Computed values

isolated slab with 8 metal-atom layers built from bulk ferroelectric Pca21 HfO2 in the (101) orientation, top and bottom surfaces each with 1 NH replacing oxygen per 36 Å² cell, polar direction c; r²SCAN+rVV10 (remark: not checked against measurements); energy of the crystal that it was cut from relative to the bulk monoclinic (P21/c) phase 44.8 meV per cation
isolated slab with 5 metal-atom layers built from bulk ferroelectric Pca21 ZrO2 in the (101) orientation, bulk polarization along c, pristine surfaces, named by the polarization of the unrelaxed slab; one-shot HSE06 on r²SCAN+rVV10 orbitals and geometries (remark: not checked against measurements); energy of the crystal that it was cut from relative to the bulk monoclinic (P21/c) phase 62.4 meV per cation